Crystal; Space group; Theory; Calculated band-gap energy [eV]
Cs2BeB2O5; Imm2; HSE06; 5.13